At the r²SCAN+rVV10 level, a freestanding (111)-oriented ZrO2 thin film 6 cation layers thick, cut from the ferroelectric orthorhombic Pca2_1 phase (polar axis c, with 1 × (OH⁻ added on the positive face and H⁺ added on the negative face), doped with 1 La for Zr and 1 interstitial H per 46 Å² cell, dopants in the middle layers) (remark: not checked against measurements; sensitive to the arrangement of H; the k-mesh can miss a band edge) shows an ionisation energy (polarization's positive face) of 6.52 eV, an ionisation energy (polarization's negative face) of 6.24 eV, an electron affinity (polarization's positive face) of 2.40 eV, an electron affinity (polarization's negative face) of 2.12 eV and a calculated band gap (counting any surface states) of 4.12 eV.
According to one-shot HSE06 on r²SCAN+rVV10 orbitals and geometries, a free-standing Hf0.5Zr0.5O2 slab (parent phase: non-polar orthorhombic Pbcn, orientation: (111), cation layers: 5) ((hkl) in the 4.9 × 5.7 × 5.2 Å cell setting, Hf/Zr ordered in alternate planes, in-plane ε_xx = ε_yy = -1.5%, no adsorbates) (remark: not checked against measurements; it may have no barrier to the lower form; only metastable; the k-mesh can miss a band edge) has an ionisation energy (polarization's positive face) of 7.98 eV, an ionisation energy (polarization's negative face) of 7.86 eV, an electron affinity (polarization's positive face) of 2.66 eV, an electron affinity (polarization's negative face) of 2.55 eV and a calculated band gap (counting any surface states) of 5.31 eV.
According to r²SCAN+rVV10, a free-standing (101) film of 6 cation layers cut from tetragonal (P42/nmc) Hf0.5Zr0.5O2 (indexed on a 3.6 × 3.6 × 5.2 Å cell, Hf and Zr in alternate planes, with 2 H2O taken up on each face, doped with 1 La for Hf and 1 interstitial H per 45 Å² cell, dopants in the outermost cation layer at the face with the higher vacuum level before doping) (remark: not checked against measurements; sensitive to the arrangement of H; the k-mesh can miss a band edge) has an ionisation energy (face with the higher vacuum level before doping) of 6.29 eV, an ionisation energy (face with the lower vacuum level before doping) of 6.90 eV, an electron affinity (face with the higher vacuum level before doping) of 1.51 eV, an electron affinity (face with the lower vacuum level before doping) of 2.11 eV and a calculated band gap (counting any surface states) of 4.79 eV.
According to HSE06 on r²SCAN+rVV10 geometries, a freestanding (011)-oriented ZrO2 thin film 8 cation layers thick, cut from the ferroelectric orthorhombic Pca2_1 phase (polarization axis c, -1.5% applied biaxial strain, adsorbate-free) (remark: this method missed its lab check; it may have no barrier to the lower form; only metastable; the k-mesh can miss a band edge) has an ionisation energy (from the bulk band edge, polarization's positive face) of 6.27 eV and an ionisation energy (from the bulk band edge, polarization's negative face) of 8.22 eV.
According to r²SCAN+rVV10, a freestanding (111)-oriented ZrO2 thin film 6 cation layers thick, cut from the ferroelectric orthorhombic Pca2_1 phase (polar c axis, 1 OH⁻ and 1 H⁺ on the positive and negative faces respectively, doping 2 Gd_Zr and 1 O vacancy per 46 Å², dopants at the positive-face surface cation layer) (remark: not checked against measurements; includes a lasting rearrangement of the host; sensitive to the arrangement of H; the k-mesh can miss a band edge; 4f levels left out) has an ionisation energy (polarization's positive face) of 5.95 eV, an ionisation energy (polarization's negative face) of 6.31 eV, an electron affinity (polarization's positive face) of 1.66 eV, an electron affinity (polarization's negative face) of 2.02 eV and a calculated band gap (counting any surface states) of 4.29 eV.
At the r²SCAN+rVV10 level, a freestanding (001)-oriented ZrO2 thin film 6 cation layers thick, cut from the ferroelectric orthorhombic Pca2_1 phase (P ∥ c, 1×2 lateral cell, 2 OH⁻ on the positive end and 2 H⁺ on the negative end, 1 Zr replaced by Sn per 53 Å² cell, dopants in the central layers) (remark: not checked against measurements; sensitive to the arrangement of H; the k-mesh can miss a band edge) shows an ionisation energy (polarization's positive face) of 6.87 eV, an ionisation energy (polarization's negative face) of 5.83 eV, an electron affinity (polarization's positive face) of 2.74 eV, an electron affinity (polarization's negative face) of 1.70 eV and a calculated band gap (counting any surface states) of 4.13 eV.
At the r²SCAN+rVV10 level, a freestanding (111)-oriented Hf0.5Zr0.5O2 thin film 6 cation layers thick, cut from the ferroelectric orthorhombic Pca2_1 phase (polar axis c, Hf and Zr in alternate planes, with 1 × (OH⁻ added on the positive face and H⁺ added on the negative face), doped with 1 Ti for Hf per 45 Å² cell, dopants in the middle layers) (remark: not checked against measurements; sensitive to the arrangement of H; the k-mesh can miss a band edge) shows an ionisation energy (polarization's positive face) of 6.58 eV, an ionisation energy (polarization's negative face) of 6.00 eV, an electron affinity (polarization's positive face) of 3.58 eV, an electron affinity (polarization's negative face) of 3.00 eV and a calculated band gap (counting any surface states) of 3.00 eV.
According to one-shot HSE06 on r²SCAN+rVV10 orbitals and geometries, a freestanding (010)-oriented HfO2 thin film 6 cation layers thick, cut from the ferroelectric orthorhombic Pca2_1 phase (polar axis c, 2×1 cell, bare, doped with 1 Ti for Hf per 53 Å² cell, dopants in the outermost cation layer at the face with the higher vacuum level before doping) (remark: not checked against measurements; the k-mesh can miss a band edge) has an ionisation energy (face with the higher vacuum level before doping) of 8.72 eV, an ionisation energy (face with the lower vacuum level before doping) of 8.89 eV, an electron affinity (face with the higher vacuum level before doping) of 3.14 eV, an electron affinity (face with the lower vacuum level before doping) of 3.31 eV and a calculated band gap (counting any surface states) of 5.58 eV.
According to r²SCAN+rVV10, a free-standing La2O3 (10-10) thin film of 8 cation layers (hexagonal, P-3m1) (bare slab, Miller indices for a 3.9 × 3.9 × 6.1 Å cell) (remark: not checked against measurements; the k-mesh can miss a band edge) has an ionisation energy (face with the higher vacuum level) of 4.98 eV, an ionisation energy (face with the lower vacuum level) of 4.94 eV, an electron affinity (face with the higher vacuum level) of 1.67 eV, an electron affinity (face with the lower vacuum level) of 1.63 eV and a calculated band gap (counting any surface states) of 3.30 eV.
According to r²SCAN+rVV10, an unsupported 6-cation-layer Hf0.5Zr0.5O2 (001) slab cleaved from the monoclinic P21/c phase (Hf and Zr planes in alternation, 2×1 cell, bare slab, 1 Be substituted for Hf and 1 O vacancy per 53 Å² cell, dopants at mid-thickness) (remark: not checked against measurements; the k-mesh can miss a band edge) has an ionisation energy (face with the higher vacuum level before doping) of 8.14 eV, an ionisation energy (face with the lower vacuum level before doping) of 7.34 eV, an electron affinity (face with the higher vacuum level before doping) of 4.13 eV, an electron affinity (face with the lower vacuum level before doping) of 3.33 eV and a calculated band gap (counting any surface states) of 4.01 eV.
At the r²SCAN+rVV10 level, an isolated slab of 6 cation layers cleaved from bulk Fm-3m fluorite CeO2 parallel to (111) ((1×2) surface supercell, unpassivated, 2 Y_Ce + 1 V_O per 102 Å², dopants in the central layers) (remark: not checked against measurements; the k-mesh can miss a band edge) shows an ionisation energy (face with the higher vacuum level) of 6.62 eV, an ionisation energy (face with the lower vacuum level) of 6.50 eV, an electron affinity (face with the higher vacuum level) of 4.56 eV, an electron affinity (face with the lower vacuum level) of 4.45 eV and a calculated band gap (counting any surface states) of 2.06 eV.
According to r²SCAN+rVV10, a free-standing (001) film of 6 cation layers cut from polar orthorhombic (Pca21) HfO2 (polar axis c, 1×2 cell, with 2 × (OH⁻ added on the positive face and H⁺ added on the negative face), doped with 2 Lu for Hf and 1 O vacancy per 52 Å² cell, dopants in the outermost cation layer at the polarization's negative face) (remark: not checked against measurements; sensitive to the arrangement of H; the k-mesh can miss a band edge; 4f levels left out) has an ionisation energy (polarization's negative face) of 6.57 eV, an electron affinity (polarization's positive face) of 2.37 eV, an electron affinity (polarization's negative face) of 2.23 eV and a calculated band gap (counting any surface states) of 4.34 eV.
At the HSE06 on r²SCAN+rVV10 geometries level, an isolated slab with 8 metal-atom layers built from bulk P42/nmc HfO2 in the (001) orientation (Miller indices refer to a 3.6 × 3.6 × 5.2 Å cell, 2 O per 25 Å² cell on each surface replaced by 2 F each) (remark: this method missed its lab check; it may have no barrier to the lower form; only metastable; the k-mesh can miss a band edge) shows an ionisation energy (from the bulk band edge, mean of both faces) of 9.59 eV.
At the one-shot HSE06 on r²SCAN+rVV10 orbitals and geometries level, a free-standing (-111) film of 6 cation layers cut from monoclinic (P21/c) Hf0.5Zr0.5O2 (Hf and Zr in alternate planes, with 2 H2O taken up on each face, doped with 1 Ge for Hf per 44 Å² cell, dopants in the middle layers) (remark: not checked against measurements; sensitive to the arrangement of H; the k-mesh can miss a band edge) shows an ionisation energy (face with the higher vacuum level before doping) of 7.29 eV, an ionisation energy (face with the lower vacuum level before doping) of 7.23 eV, an electron affinity (face with the higher vacuum level before doping) of 2.10 eV, an electron affinity (face with the lower vacuum level before doping) of 2.05 eV and a calculated band gap (counting any surface states) of 5.19 eV.
According to one-shot HSE06 on r²SCAN+rVV10 orbitals and geometries, a freestanding (100)-oriented Hf0.5Zr0.5O2 thin film 6 cation layers thick, cut from the ferroelectric orthorhombic Pca2_1 phase (P along c, Hf and Zr in alternate planes, 1×2 periodicity, bare slab, doping 2 Dy_Hf and 1 V_O per 51 Å², dopant sites in the first cation layer at the face with the lower vacuum level before doping) (remark: not checked against measurements; the doped film is only metastable; the k-mesh can miss a band edge; 4f levels left out) has an ionisation energy (face with the higher vacuum level before doping) of 8.36 eV, an ionisation energy (face with the lower vacuum level before doping) of 7.20 eV, an electron affinity (face with the higher vacuum level before doping) of 3.16 eV, an electron affinity (face with the lower vacuum level before doping) of 2.00 eV and a calculated band gap (counting any surface states) of 5.20 eV.
At the r²SCAN+rVV10 level, an unsupported 6-cation-layer ZrO2 (-111) slab cleaved from the monoclinic P21/c phase (with 2 H2O taken up on each face, doped with 1 Ti for Zr per 44 Å² cell, dopants in the middle layers) (remark: not checked against measurements; sensitive to the arrangement of H; the k-mesh can miss a band edge) shows an ionisation energy (face with the higher vacuum level) of 6.62 eV, an ionisation energy (face with the lower vacuum level) of 6.54 eV, an electron affinity (face with the higher vacuum level) of 3.19 eV, an electron affinity (face with the lower vacuum level) of 3.11 eV and a calculated band gap (counting any surface states) of 3.43 eV.